DFT results

| Formula | Symmetry | Case | Functional | Result |
|---|---|---|---|---|
| Y2Co2Ga | Cmmm, #65 | (1 0 0) facet, 7.4 Å thick layer | GAM | density of states within about 0.2 eV of the Fermi energy 1.060 states/eV per atom; spin polarization ratio near the Fermi energy -40.28 %; maximum atom-resolved spin moment 1.286 μB |
| Mg5Sb | Cmmm, #65 | - | DFT (r2SCAN) | density of states within about 0.2 eV of the Fermi energy 0.378 states/eV per atom |
| Mn2Pt5Zn | - | (100) thin film, ~8 Å thick ({110} of the parent cubic lattice) | hybrid DFT (HSE06) | density of states within about 0.2 eV of the Fermi energy 0.359 states/eV per atom; spin polarization ratio near the Fermi energy -22.83 %; maximum atom-resolved spin moment 4.435 μB |
| Ti2RuB2 | P4/mbm, #127 | - | DFT (r2SCAN) | density of states within about 0.2 eV of the Fermi energy 0.191 states/eV per atom |